Computed values

With DFT (PBEsol), we obtain for the neutral V(Y) defect (12-fold site) in Y2Pd5Si2 (space group P4/mmm, no. 123) (36-atom simulation cell) a density of states within about 0.4 eV of the Fermi level of 0.444 states/eV per atom. With DFT (r2SCAN), we obtain for the (110) surface plane of W5Cr (space group C2/m, no. 12) (8.9 Å thin film) a density of states within about 0.2 eV of the Fermi level of 0.691 states/eV per atom. Calculations on the (110) surface plane of Sc4NbCo5 (space group P4/mmm, no. 123) (8.7 Å thin film) with DFT (r2SCAN) yield a density of states within about 0.2 eV of the Fermi level of 0.622 states/eV per atom, a spin polarisation near the Fermi level of -6.82 % and a largest spin moment on one atom of 1.422 μB. Calculations on the neutral Zr(In) defect in Zr2PdNi3In2 (space group P-4m2, no. 115) (32-atom supercell, elemental reference states) with optB88-vdW (remark: doubtful: it includes the strain energy of another functional's geometry) yield a defect formation energy of 0.16 eV. Calculations on the (0001) surface plane of Sc3Zr (space group P6_3/mmc, no. 194) (5.1 Å thin film) with r²SCAN+D3(BJ)-ATM yield a surface energy of 1.49 J/m2. With DFT (PBEsol), we obtain for the (110) surface plane of Bi3Sb2Te2 (space group C2/m, no. 12) (8.5 Å thin film) a surface energy of 0.35 J/m2. Calculations on NaBa2Ta3O9 (space group P-3m1, no. 164) with DFT (PBEsol) yield a density of states within about 0.4 eV of the Fermi level of 0.190 states/eV per atom. With hybrid DFT (HSE06), we obtain for Au3Ag3Al2 (space group P-62m) (remark: doubtful: it includes the strain energy of another functional's geometry) an energy of formation of -0.24 eV/atom. With SG4, we obtain for the (100) surface plane of LaCu2 (space group I4_1/amd, no. 141) (11.9 Å thin film) a density of states within about 0.2 eV of the Fermi level of 0.612 states/eV per atom. With DFT (r2SCAN), we obtain for the Mg(Sr) defect in BaSrPtZn (space group R3m, no. 160) (1-in-7 replacement) a density of states within about 0.4 eV of the Fermi level of 0.677 states/eV per atom. Calculations on the Te(S) defect (site 1 of 4) in 6R-TaS2 (space group R3m, no. 160) (1-in-16 replacement) with r²SCAN+D3(BJ) yield a lattice constant a of 3.355 Å, a lattice constant c of 36.43 Å, a mean distance from the doped site to its 3 nearest neighbours of 2.779 Å and a change in volume per atom of 2.692 %. With MACE-MPA-0 (machine-learned potential), we obtain for the Te(S) defect (site 2 of 2) in Cu2B2S3Se (space group C2, no. 5) (1-in-12 replacement) a substitution energy of 1.57 eV. Calculations on the (100) surface of FePd6Zn5 (space group C2/m) (13.0 Å film) with DFT (PBEsol) yield a net moment of 0.29 μB/atom. With HSE12s, we obtain for the neutral N(i) defect in Mg15Bi (space group P-6m2, no. 187) (32-atom simulation cell) a density of states within about 0.4 eV of the Fermi level of 0.368 states/eV per atom. With hybrid DFT (HSE06), we obtain for the (010) surface plane of Y2IrGe (space group P2_1/m, no. 11) (8.2 Å thin film) a computed band gap of 0.00 eV. Calculations on the N(O) defect (site 1 of 3) in WO3 (space group Pbcm, no. 57) (1-in-24 replacement) with hybrid DFT (HSE06) yield a computed widest gap near the Fermi level of 1.676 eV, a computed gap between filled and empty levels of 1.676 eV, a net spin moment of the cell of 1 μB and a largest spin moment on one atom of 0.665 μB. Measurements on undoped WO3 (γ, monoclinic I) find a band gap of 2.6 eV (298 K). With HISS, we obtain for Ti8Ta2C5 (space group P-1, no. 2) a density of states within about 0.4 eV of the Fermi level of 0.481 states/eV per atom. With DFT (PBEsol), we obtain for the (101) surface plane of Hf4IrAs (space group P4/mcc, no. 124) (8.4 Å thin film) (remark: doubtful: the differences between the cells may be largely numerical noise or rounding) a work function of 3.85 eV. With HSE06+D3(BJ), we obtain for Ta substituting for Hf (site 1 of 2) in Hf2ZrVSe8 (space group P2/m) (1 in 4) a net spin moment of the cell of 3.043 μB and a largest spin moment on one atom of 1.810 μB. With PET-MAD-S 1.6 (machine-learned potential), we obtain for TaVWSi6 (space group Fmm2, no. 42) a volume of 13.4 Å³/atom. Calculations on Ti4C2AsP (space group P-6m2, no. 187) with DFT (r2SCAN) yield an energy of formation of -1.11 eV/atom. Calculations on the neutral Sr(i) defect in Sr3PtPd8 (space group C2/m, no. 12) (36-atom simulation cell) with DFT (r2SCAN) yield a density of states within about 0.4 eV of the Fermi level of 0.542 states/eV per atom. Calculations on Co substituting for Ni in Mg2PdNi (space group P4/mmm) (12.5% Co) with DFT (LDA) yield a density of states within about 0.4 eV of the Fermi level of 0.413 states/eV per atom. Calculations on a 2D slab of HfTaNb2S8 (space group C2/m, no. 12) (1L) with r²SCAN+D3(BJ) yield an energy of formation of -1.31 eV/atom. Calculations on the Sb(Pb) defect (site 7 of 9) in Pb5Ge3O11 (space group P3, no. 143) (1-in-15 replacement) with hybrid DFT (HSE06) (remark: doubtful: it includes the strain energy of another functional's geometry) yield a substitution energy of 1.96 eV. Calculations on the Zr(Hf) defect (site 2 of 3) in Hf3TaN4 (space group Pmm2, no. 25) (1-in-12 replacement) with r²SCAN+SOC yield a density of states within about 0.4 eV of the Fermi level of 0.310 states/eV per atom. Calculations on PtNi5 (space group P4/mmm, no. 123) with hybrid DFT (HSE06) yield a computed band gap of 0.00 eV. Calculations on the (010) surface plane of AuAg3 (space group C2/m, no. 12) (4.3 Å thin film) with DFT (PBEsol) (remark: doubtful) yield a work function of 4.66 eV. Calculations on the (11-20) surface of RbCaCl3 (space group R3c) (11.3 Å film) with hybrid DFT (HSE06) yield a computed band gap of 6.10 eV. Calculations on the (010) surface of MgNiIn (space group Pnma) (8.6 Å film) with DFT (r2SCAN) yield a computed band gap of 0.00 eV. Calculations on the (100) surface plane of Sc4TiSb5 (space group I4/mmm, no. 139) (8.1 Å thin film) with DFT (r2SCAN) yield a density of states within about 0.2 eV of the Fermi level of 0.472 states/eV per atom. Calculations on the neutral Y(i) defect in Y2Ge3 (space group Immm, no. 71) (25-atom simulation cell) with DFT (r2SCAN) yield a density of states within about 0.4 eV of the Fermi level of 0.418 states/eV per atom.